Formula, Space group, Case, Theory, Remark, Net spin moment of the cell [μB], Largest spin moment on one atom [μB]
Ba2RuNbO6, P4/mmm, "N substituting for O (next to 2 Nb), 8.33% N", PBE, doubtful, 2.843, 0.996
monoclinic bismuth bromide, C2/m, "Pb substituting for Bi (PbBi), 1 in 8", PBEsol+D3, -, 0.997, 0.146
tetragonal hafnium silicate, I4₁/amd, "Sb substituting for Hf (SbHf), 1 in 6", PBE, doubtful, 0.097, 0.032
Sn2S3Se, Imm2, "P substituting for Se, 1 in 4", LDA, doubtful, 0.268, 0.044